First-principles data

MgAs4 (P21/c) by BEEF-vdW -> elastic Debye temperature 278.1 K
ordered Ca0.25Sr0.75S (P4/mmm) by r2SCAN -> elastic Debye temperature 363.9 K
ordered Sr0.25Ca0.75RuP (I4mm) by PET-OMat-S (machine-learned potential) -> elastic Debye temperature 348.4 K
Ca4CdTe5 (I4/mmm) by PBEsol -> elastic Debye temperature 236.0 K
Ba2Sr2P2O (I4/mmm) by GAM -> elastic Debye temperature 275.6 K
V10CoNi (C2/m) by MACE-MPA-0 (machine-learned potential) -> elastic Debye temperature 419.9 K
BeZnS2 (P-4m2) by PBEsol -> elastic Debye temperature 476.4 K
SrCaRh2Zn (Imm2) by PBEsol -> elastic Debye temperature 259.6 K
PbB2SiO6 (R-3) by PBEsol -> elastic Debye temperature 520.2 K
CaBi2O6 (P-31m) by BLYP+D3(BJ) (remark: doubtful: it relaxed to a cell whose proportions differ from the given one's by over 8%) -> elastic Debye temperature 319.1 K
Rb2AuBr (P4/mmm) by PBEsol -> elastic Debye temperature 137.5 K
KNbS2 (P-6m2) by PBEsol -> elastic Debye temperature 421.8 K